DFT (LDA) run on I3PbRb [R-3c, no. 167] (remark: doubtful: the result may have an error that comes from the set-up or the analysis) finished: effective mass of electrons = 0.26 m₀
r2SCAN+rVV10 run on C2H4N4 [P21/c], at 1.5 GPa finished: effective mass of electrons = 2.42 m₀
SCAN run on Al4In2P5Sb [P3m1, no. 156] finished: effective mass of electrons = 0.37 m₀
AK13 run on ZrMo2O8 [P-3m1], +2% uniaxial strain along [1-100], other dimensions held finished: effective mass of electrons = 0.97 m₀
DFT (PBEsol) run on Cd5Hg3S7Se [P3m1, no. 156], on the lattice of Hg3Zn5S7Se finished: effective mass of electrons = 0.06 m₀
LDA (VWN) run on At2Ca [P-3m1, no. 164], +1% biaxial strain in the (0001) plane finished: effective mass of electrons = 0.20 m₀
DFT (LDA) run on CdClI [P21/m], +3.6% uniaxial strain along [001], other dimensions held finished: effective mass of electrons = 0.30 m₀
hybrid DFT (HSE06) run on N6OP4 [Pnnm, no. 58] finished: effective mass of electrons = 0.62 m₀
DFT (PBEsol) run on Al4GeS10Zr [Amm2, no. 38], +0.5% biaxial strain in the (100) plane (remark: doubtful) finished: effective mass of electrons = 0.73 m₀
r2SCAN+D3(BJ) run on C3IN [P2_1/m, no. 11], at 3 GPa finished: effective mass of electrons = 0.65 m₀
MS1 run on C6H12N3OP [R3m, no. 160], at 4 GPa finished: effective mass of electrons = 0.96 m₀
r2SCAN+D3(BJ) run on AlSbSe [P2_1/m, no. 11] finished: effective mass of electrons = 0.60 m₀
DFT (r2SCAN) run on CsH4PdRb [I-4m2, no. 119] finished: effective mass of electrons = 0.66 m₀
DFT (r2SCAN) run on Ag2InSbSe4 [Ama2, no. 40] finished: effective mass of electrons = 0.46 m₀
DFT (r2SCAN) run on Al3Ga4N7 [R3m, no. 160] finished: effective mass of electrons = 0.36 m₀
AM05 run on CrNi2O6Ta [R3, no. 146] (remark: doubtful) finished: effective mass of electrons = 2.96 m₀
vdW-DF3-opt1 run on Ag3P11 [Cm, no. 8], at 4.5 GPa finished: effective mass of electrons = 0.47 m₀
DFT (r2SCAN) run on ZnPb4Se5 [R-3m] finished: effective mass of electrons = 0.21 m₀
DFT (r2SCAN) run on Sn2Pb2SSe3 [P3m1], at 1.5 GPa (remark: doubtful) finished: effective mass of electrons = 0.24 m₀
hybrid DFT (HSE06) run on AsHg3I3 [Pm, no. 6] finished: effective mass of electrons = 0.10 m₀
vdW-DF2 run on CsSe3 [P-1, no. 2] finished: effective mass of electrons = 1.10 m₀
DFT (PBEsol) run on CsAgAu2Se2 [C2/m], +1.6% biaxial strain in the (001) plane (remark: doubtful) finished: effective mass of electrons = 0.38 m₀
r2SCAN+D3(BJ) run on C20H16 [P-1], at 3 GPa (remark: doubtful: the cell isn't fully relaxed) finished: effective mass of electrons = 3.17 m₀
DFT (PBEsol) run on LaO4Ta [I4_1/a, no. 88], at 15 GPa finished: effective mass of electrons = 1.69 m₀
AM05 run on GeMgO3 [R32, no. 155] finished: effective mass of electrons = 0.32 m₀
N12 run on HNaSe [C2/m, no. 12] finished: effective mass of electrons = 0.35 m₀
DFT (r2SCAN) run on ordered Sn0.5Si0.5O2 [P312, no. 149], +1.5% biaxial strain in the (0001) plane finished: effective mass of electrons = 0.64 m₀
rSCAN run on Cs4RbAuO2Te [P4/mmm] (remark: doubtful) finished: effective mass of electrons = 0.91 m₀
DFT (PBEsol) run on CsScS2 [P63/mmc], at 2 GPa finished: effective mass of electrons = 0.50 m₀
r2SCAN+D3(BJ) run on C5H8N4O4 [Cc, no. 9], at 4 GPa (remark: doubtful: two programs disagree under rVV10) finished: effective mass of electrons = 3.40 m₀
DFT (PBEsol) run on CuNiSbS3 [P212121], -1% biaxial strain in the (001) plane (remark: doubtful: the gap is so narrow that the bands may be inverted) finished: effective mass of electrons = 0.40 m₀
rVV10 run on C22H12N2O2S [P-1, no. 2], at 1.5 GPa (remark: doubtful) finished: effective mass of electrons = 4.22 m₀